amorphous Ga-Zn oxide (Ga:Zn = 5:1), O atom (bonded to 2 Ga and 1 Zn; 3.08 Å from the defect) at an O vacancy holding two H (charge 0; as two H on metals; the missing O was bonded to 3 Ga; nearest metals Ga at 1.7 Å, Ga at 1.9 Å, Ga at 2.1 Å, Zn at 2.9 Å and Ga at 3.0 Å)
functional: r2SCAN
remark: such values missed their lab check; a learned potential made the glass
quadrupole coupling C_Q of ¹⁷O: 5.66 MHz
field-gradient asymmetry η: 0.30

amorphous In-Ga-Zn oxide (In:Ga:Zn = 1:4:1), O atom (bonded to 1 In and 2 Ga at 1.84 to 2.12 Å), defect-free, quenched sample 5
functional: r2SCAN
remark: such values missed their lab check; a learned potential made the glass
quadrupole coupling C_Q of ¹⁷O: 5.71 MHz
field-gradient asymmetry η: 0.45

amorphous In-Ga-Zn-O (In:Ga:Zn = 3:2:1), O atom (bonded to 3 In and 1 Ga at 1.98 to 2.31 Å), melt-quench model no. 5, without defects
functional: r2SCAN
remark: such values missed their lab check; a learned potential made the glass
quadrupole coupling C_Q of ¹⁷O: 1.89 MHz
field-gradient asymmetry η: 0.64

amorphous indium gallium oxide with an atomic In:Ga ratio of 1:5, O atom (bonded to 3 Ga at 1.84 to 1.91 Å), melt-quench model no. 5, without defects
functional: HSE06 on r²SCAN geometries
remark: such values missed their lab check; a learned potential made the glass
quadrupole coupling C_Q of ¹⁷O: 3.72 MHz